Within r²SCAN, tetragonal RbNa₂ReO₄ (I-4) (remark: doubtful) is found to have an electron band mass of 3.47 m₀.

Within HSE06+D3, cubic CO₂ (Pa-3) (at 1 GPa) is found to have an electron band mass of 0.70 m₀.

Within WC, rhombohedral Ba₂BiTaO₆ (R-3) is found to have an electron band mass of 0.49 m₀.

Within PBEsol+D3(BJ), rhombohedral Al₃SbO₇ (R3m) is found to have an electron band mass of 0.47 m₀.

monoclinic C₁₀H₄Cl₂N₄S₄ (P2₁/c) was studied in r2SCAN+D3(BJ)-ATM, where its electron band mass equals 0.77 m₀.

C10H4N2S2 (P21/c) (+3% biaxial strain in the (010) plane, other dimensions held) was studied in HSE06+D3(BJ), where its electron band mass equals 2.68 m₀.

monoclinic Ba₂Sr₄N₃H₃ (C2/m) (+1.5% biaxial strain in the (010) plane) was studied in PBEsol, where its electron band mass equals 0.56 m₀.

hexagonal RbBeP (P6₃/mmc) was studied in revTPSS, where its electron band mass equals 0.36 m₀.

Within PBEsol, trigonal Tl₂MnF₆ (P-3m1) (remark: doubtful) is found to have an electron band mass of 4.64 m₀.

Within LDA, tetragonal BaCdAsF (P4/nmm) (+1.5% uniaxial strain along [001], other dimensions held) is found to have an electron band mass of 0.23 m₀.

SrS3 (Aea2) (+2.4% biaxial strain in the (001) plane) was studied in r²SCAN (remark: doubtful: two programs disagree under PBEsol), where its electron band mass equals 0.89 m₀.

rhombohedral La₂Te₂S (R-3m) (-1.5% biaxial strain in the (0001) plane) was studied in rev-vdW-DF2, where its electron band mass equals 0.45 m₀.